DFT results

| formula | symmetry | system | method | remark | result |
|---|---|---|---|---|---|
| W | Im-3m | Au_W at the (112) CTB | RPBE on r2SCAN geometries | not checked against measurements | segregation energy at the site closest to the fault plane (negative = bound) -0.435 eV; E_seg at the most stable site near the fault, negative for binding -0.707 eV |
| substitutional Ga on the Rh site 0.5 Å below the Si-terminated (011) surface of MnP-type RhSi | - | b < a < c setting, Ga relaxes off-site | r2SCAN+rVV10 on rescaled rev-vdW-DF2 geometries | the same calculation in rev-vdW-DF2 missed its lab check on pure metals; reference state: a whole plane shifted sideways, so it may depend on the slab's size | E_seg (vs. equivalent site 3.3 Å deep, negative when this site is preferred) -0.53 eV |
| SiC | P63mc | Al occupying the C lattice site at a (4,4)-type quadruple Shockley fault lying in the (0001) plane, 4H polytype, Zhdanov stacking sequence running towards the silicon face, in the -1 charge state | PBEsol on rescaled r2SCAN geometries (VASP) | not checked against measurements; uncertain by about 0.01 eV from the potential step across the fault | energy change on moving the guest from a bulk cubic site on its lower-energy side of the polar fault to the site nearest the fault plane (negative if bound) 0.092 eV; energy change on moving the guest from a bulk cubic site on its lower-energy side of the polar fault to the lowest-energy site near the fault (negative if bound) 0.077 eV |
| Au | Fm-3m | Au-site Sc at the energy barrier top for 1/6[11-2] shear on (111) | DFT-r2SCAN | not checked against measurements | segregation energy at the site closest to the fault plane (negative = bound) 0.048 eV; E_seg at the most stable site near the fault, negative for binding -0.009 eV; Δγ per 1% of sites (dilute random solution estimate) 2.6 mJ/m² |
| Ru | P63/mmc | P_Ru at the (10-12) CTB | PBEsol on r2SCAN geometries | not checked against measurements; the reference site may not be converged | ΔE_seg (smaller-volume site in the fault plane, negative = segregation favored) -1.560 eV |
| Ge | Fd-3m | interstitial hydrogen at an intrinsic stacking fault on the (111) plane, net charge +1 e | r2SCAN (VASP) | not checked against measurements | segregation energy at the lowest-energy site in the fault (negative = bound) -0.065 eV |
| GaAs | F-43m | As_Ga at the (111) intrinsic stacking fault, net charge 0 e | r2SCAN (VASP) | not checked against measurements | segregation energy at the site closest to the fault plane (negative = bound) -0.180 eV; change in the fault energy per 1% of sites (of the Ga sites, estimated for a dilute random solution) -3.3 mJ/m² |
| Ag | Fm-3m | Ir_Ag at the (111) intrinsic stacking fault | r2SCAN (VASP) | not checked against measurements | segregation energy at the site closest to the fault plane (negative = bound) 0.043 eV; E_seg at the most stable site near the fault, negative for binding 0.000 eV |
| single N-for-Co substitution 3.0 Å under the mixed Co–Si termination of CoSi(100) | - | N moves off-site on relaxation | r2SCAN+rVV10 on rescaled rev-vdW-DF2 geometries | the same calculation in rev-vdW-DF2 missed its lab check on pure metals; the slab may have a lower magnetic state | E_seg (vs. equivalent site 4.3 Å deep, negative when this site is preferred) -0.50 eV |
| ZnSe | F-43m | Mg on Zn's site at the intrinsic stacking fault on (111), charge 0 | PBEsol on r2SCAN geometries | not checked against measurements | segregation energy at the site closest to the fault plane (negative = bound) -0.028 eV |
| BN | F-43m | Sn on B's site at the intrinsic stacking fault on (111), charge +1 | PBEsol on r2SCAN geometries | not checked against measurements | dopant segregation energy at the site closest to the fault plane, taken from the side of the polar fault with the lower dopant energy, negative values meaning segregation is favored -0.458 eV |
| AlSb | F-43m | vacancy on the Sb sublattice at the (111) intrinsic SF, net charge +1 e | HSE06 on r2SCAN geometries (VASP) | not checked against measurements; the reference site may not be converged; a lower structure may be missing; uncertain by about 0.005 eV from the potential step across the fault | dopant segregation energy at the site closest to the fault plane, taken from the side of the polar fault with the lower dopant energy, negative values meaning segregation is favored -0.086 eV; dopant segregation energy at the most favorable site near the fault, taken from the side of the polar fault with the lower dopant energy, negative values meaning segregation is favored -0.163 eV |
| ZnTe | F-43m | Li_Zn at the (111) intrinsic stacking fault, net charge -1 e | DFT-r2SCAN | not checked against measurements | dopant segregation energy at the site closest to the fault plane, taken from the side of the polar fault with the lower dopant energy, negative values meaning segregation is favored 0.000 eV |
| InP | F-43m | Zr_In at the (111) intrinsic stacking fault, net charge +1 e | r2SCAN (VASP) | not checked against measurements; uncertain by about 0.005 eV from the potential step across the fault | dopant segregation energy at the site closest to the fault plane, taken from the side of the polar fault with the lower dopant energy, negative values meaning segregation is favored -0.069 eV |
| Cu | Fm-3m | La_Cu at the (111) intrinsic stacking fault | RPBE on r2SCAN geometries | not checked against measurements | segregation energy at the site closest to the fault plane (negative = bound) -0.109 eV |
| Rh | Fm-3m | Ag on Rh's site at the intrinsic stacking fault on (111) | RPBE on r2SCAN geometries | not checked against measurements | segregation energy at the site closest to the fault plane (negative = bound) -0.095 eV |
| Si | Fd-3m | interstitial cobalt atom at an extrinsic-type stacking fault lying in the (111) plane, net charge +1 e | PBEsol on r2SCAN geometries | not checked against measurements | minimum segregation energy over sites in or beside the fault (negative for attraction) 0.003 eV |
| ZnO | P63mc | substitutional As on the O site at the (11-20) prismatic stacking fault, 1/2[1-101] shift, net charge -1 in units of the elementary charge | HSE06 on r2SCAN geometries | not checked against measurements | segregation energy at the site closest to the fault plane (negative = bound) -0.492 eV |
| NiAl | Pm-3m | substitutional Ru on the Ni sublattice at an anti-phase boundary on (110), R = 1/2[1-11], after in-plane sliding away from the ideal structure | RPBE on r2SCAN geometries | not checked against measurements | segregation energy at the site closest to the fault plane (negative = bound) 0.160 eV; E_seg at the most stable site near the fault, negative for binding -0.048 eV |
| InAs | F-43m | vacancy on the As sublattice at the (111) intrinsic SF, net charge +1 e | HSE06 on r2SCAN geometries (VASP) | not checked against measurements; uncertain by about 0.005 eV from the potential step across the fault | dopant segregation energy at the site closest to the fault plane, taken from the side of the polar fault with the lower dopant energy, negative values meaning segregation is favored -0.022 eV; dopant segregation energy at the most favorable site near the fault, taken from the side of the polar fault with the lower dopant energy, negative values meaning segregation is favored -0.026 eV |
| AlN | P63mc | Te on N's site at the prismatic stacking fault on (11-20), with a shift of 1/2[1-101], charge +1 | HSE06 on r2SCAN geometries | not checked against measurements | segregation energy at the site closest to the fault plane (negative = bound) -1.126 eV |
| Ir | Fm-3m | Hf_Ir at the (111) CTB | PBEsol on r2SCAN geometries | not checked against measurements; the reference site may not be converged | segregation energy at the site closest to the fault plane (negative = bound) -0.106 eV; E_seg at the most stable site near the fault, negative for binding -0.168 eV |
| GaSb | F-43m | substitutional Ti on the Ga sublattice at an anti-phase boundary on (110), net charge +1 e | PBEsol on rescaled r2SCAN geometries (VASP) | not checked against measurements | segregation energy at the site closest to the fault plane (negative = bound) 0.431 eV; E_seg at the most stable site near the fault, negative for binding -0.018 eV |
| TiN | Fm-3m | Ga on Ti's site at the top of the slip by 1/2[1-10] on (110) | DFT-r2SCAN | not checked against measurements; the reference site may not be converged | segregation energy at the site closest to the fault plane (negative = bound) -0.339 eV |
| GaP | F-43m | substitutional As on the P sublattice at an anti-phase boundary on (110), laterally displaced from the ideal structure, net charge 0 e (e > 0) | r2SCAN (VASP) | not checked against measurements; the reference site may not be converged | segregation energy at the site closest to the fault plane (negative = bound) 0.021 eV; E_seg at the most stable site near the fault, negative for binding -0.008 eV |
| BP | F-43m | Se_P at the (111) CTB, rotation twin, q = +1 | HSE06 on r2SCAN geometries (VASP) | not checked against measurements; uncertain by about 0.005 eV from the potential step across the fault | dopant segregation energy at the site closest to the fault plane, taken from the side of the polar fault with the lower dopant energy, negative values meaning segregation is favored 0.012 eV; dopant segregation energy at the most favorable site near the fault, taken from the side of the polar fault with the lower dopant energy, negative values meaning segregation is favored -0.004 eV |
| Nb | Im-3m | Be_Nb at the (112) CTB, after a lateral shift from the ideal structure | DFT-r2SCAN | not checked against measurements; the reference site may not be converged | segregation energy at the site closest to the fault plane (negative = bound) -0.137 eV |
| AlAs | F-43m | In on Al's site at the antiphase boundary on (110), after sliding sideways from the ideal structure, charge 0 | PBEsol on r2SCAN geometries | not checked against measurements; the reference site may not be converged | segregation energy at the site closest to the fault plane (negative = bound) -0.266 eV |
| WSi2 | I4/mmm | S_Si at the (110) stacking fault, R = 1/4[1-11] | DFT-r2SCAN | not checked against measurements | segregation energy at the site closest to the fault plane (negative = bound) 0.390 eV; E_seg at the most stable site near the fault, negative for binding 0.020 eV |
| GaN | P63mc | As on N's site at the I1 stacking fault on (0001), charge 0 | DFT-r2SCAN | not checked against measurements | segregation energy at the site closest to the fault plane (negative = bound) -0.060 eV; Δγ per 1% of sites (dilute random solution estimate) -1.4 mJ/m² |
| CdS | P63mc | I replacing S at the I_2 fault, (0001) plane,, net charge +1 e | HSE06 on r2SCAN geometries | not checked against measurements | dopant segregation energy at the site closest to the fault plane, taken from the side of the polar fault with the lower dopant energy, negative values meaning segregation is favored 0.007 eV; dopant segregation energy at the most favorable site near the fault, taken from the side of the polar fault with the lower dopant energy, negative values meaning segregation is favored -0.002 eV |
| InSb | F-43m | P_Sb at the (111) intrinsic stacking fault, net charge 0 e | PBEsol on rescaled r2SCAN geometries (VASP) | not checked against measurements | segregation energy at the site closest to the fault plane (negative = bound) 0.012 eV; E_seg at the most stable site near the fault, negative for binding 0.009 eV |